DFT results

Within HSE06 on r²SCAN+rVV10 geometries, a free-standing (001) film of 6 cation layers cut from non-polar orthorhombic (Pbcn) HfO2 (indexed on a 4.9 × 5.7 × 5.2 Å cell, with 2 H2O taken up on each face per 28 Å² cell) (remark: not checked against measurements; sensitive to the arrangement of H; the k-mesh can miss a band edge) is found to have an EA (bulk band edge, mean of both faces) of 1.41 eV.